When IrNb6Si(111) surface (No. 200) is calculated with r2SCAN, the surface formation energy is 2.38 J m-2.
We ran r2SCAN on zinc titanium nitride(11-20) surface (No. 156) and found that its surface formation energy is 1.44 J m-2.
When Ti2BiAgO6(2-1-13) surface (No. 146) is calculated with r2SCAN+rVV10, the surface formation energy is 1.19 J m-2.
When the (110) surface of LiBiSnS4 (P4/nnc) is calculated with r2SCAN+rVV10, the surface formation energy is 0.29 J m-2.
We ran r2SCAN on Ag2SiTe3(010) surface (No. 9) and found that its surface formation energy is 0.27 J m-2.
When InRh3Mg3(01-12) surface (No. 166) is calculated with r2SCAN, the surface formation energy is 1.61 J m-2.
We ran r2SCAN on In9O8(311) surface (No. 225) and found that its surface formation energy is 0.46 J m-2.
We ran r2SCAN+rVV10 on oxygen monofluoride(10-1) surface (No. 15) and found that its surface formation energy is 0.09 J m-2.